{"compound": "triclinic Cu₂₁Mn₃O₃₂P₅Si₃", "space_group": "P1", "method": "DFT-r2SCAN", "mean atomic volume [A^3/atom]": 11.5}
{"compound": "triclinic AgCuMgSeSiTe₃", "space_group": "P1", "method": "r²SCAN+rVV10", "mean atomic volume [A^3/atom]": 27.4}
{"compound": "tetragonal Al₂As₂MgTe₂Zn", "space_group": "P-42₁m", "method": "DFT-r2SCAN", "mean atomic volume [A^3/atom]": 26.7}
{"compound": "tetragonal Ni₂Sn₅", "space_group": "P4/nmm", "method": "DFT-r2SCAN", "mean atomic volume [A^3/atom]": 21.4}